At the v2-sregTM level, a (110)-oriented surface of CrRh₄ (I4/m, #87) (12.6 Å film) shows a mean density of states in a window of roughly ±0.2 eV centred on E_F of 1.210 states/eV per atom, a spin polarization near the Fermi level of 17.83 % and a maximum spin magnetic moment on a single atom of 2.289 Bohr magnetons.
According to HSE03, a (010)-oriented surface of TaIr₅ (Cmmm, #65) (11.6 Å film) has a mean density of states in a window of roughly ±0.2 eV centred on E_F of 0.730 states/eV per atom.
At the HSEsol level, Au₂InSn (Pmmn, #59) shows a mean density of states in a window of roughly ±0.2 eV centred on E_F of 0.288 states/eV per atom.
At the HSE06 hybrid DFT level, InGa₄Bi (P6/mmm, #191) (remark: doubtful) shows a mean density of states in a window of roughly ±0.2 eV centred on E_F of 0.293 states/eV per atom.